[optB86b-vdW] a 4-layer stack of MoSi2N4 in AbBcBbA BcCaCcB CaAbAaC BcCaCcB stacking, sites lettered from the bottom, anions in capitals (remark: not checked against measurements): V_2 − V_1 (mean electrostatic potential at each layer's atoms, layers numbered from the bottom) = 138.2 mV, V_3 − V_2 (mean electrostatic potential at each layer's atoms, layers numbered from the bottom) = 135.2 mV, V_4 − V_3 (mean electrostatic potential at each layer's atoms, layers numbered from the bottom) = -135.0 mV
[HSE06 on r2SCAN+rVV10 geometries] a 6-layer stack of WS2 in AbA CaC AbA CaC AbA BcB stacking, sites lettered from the bottom, anions in capitals (remark: not checked against measurements): V_2 − V_1 (mean electrostatic potential at each layer's atoms, layers numbered from the bottom) = 53.9 mV, V_3 − V_2 (mean electrostatic potential at each layer's atoms, layers numbered from the bottom) = -48.3 mV, V_4 − V_3 (mean electrostatic potential at each layer's atoms, layers numbered from the bottom) = 48.8 mV, V_5 − V_4 (mean electrostatic potential at each layer's atoms, layers numbered from the bottom) = -49.3 mV, V_6 − V_5 (mean electrostatic potential at each layer's atoms, layers numbered from the bottom) = -54.3 mV
[HSE06 on r2SCAN+rVV10 geometries] a 5-layer stack of MoSe2 in AbA BcB AbA BcB CaC stacking, sites lettered from the bottom, anions in capitals (remark: not checked against measurements): V_2 − V_1 (mean electrostatic potential at each layer's atoms, layers numbered from the bottom) = -36.9 mV, V_3 − V_2 (mean electrostatic potential at each layer's atoms, layers numbered from the bottom) = 45.1 mV, V_4 − V_3 (mean electrostatic potential at each layer's atoms, layers numbered from the bottom) = -46.8 mV, V_5 − V_4 (mean electrostatic potential at each layer's atoms, layers numbered from the bottom) = -54.5 mV